Calculations on Ag2SiSe3 (Cmc21, No. 36) with PET-OMAD-S (machine-learned potential) yield a bulk modulus of 49 GPa.

With HSE, we obtain for Ti3Rh (Pm-3n, No. 223) a formation energy of -0.45 eV/atom.